Computed values

[r²SCAN] hafnium titanium carbide HfTi2C in No. 65, (100) facet, film 6.9 angstroms in thickness: surface energy = 1.97 J/m2
[PET-OMat-S (machine-learned potential)] Ga6Al2P4Sb3As in No. 8: bulk modulus = 59 GPa
[HSE06] IrCo3Ni2 intermetallic in No. 156, (11-20) facet, film 5.1 angstroms in thickness: work function = 4.34 eV
[PBEsol] BeCN2 in No. 119, (100) facet, film 14.8 angstroms in thickness: ionization energy = 6.11 eV
[HSE06] MgGeNb2O8 in No. 8, Mo on the Nb site (site 2 of 2), site fraction 1/8: calculated gap between filled and empty levels = 2.645 eV, net spin moment of the cell = 1 μB, largest spin moment on one atom = 0.492 μB
[PBEsol] K2HfH4F2 in No. 38: mean electronic relative permittivity = 3.382, long-wavelength refractive index (mean over directions) = 1.839
[LDA] TaCo5 intermetallic in No. 65 (remark: doubtful: it includes the strain energy of another functional's geometry): energy of formation = -0.11 eV/atom
[HSE12s] Sc4Ni5Zn intermetallic in No. 123: density of states within about 0.4 eV of the Fermi level = 0.456 states/eV per atom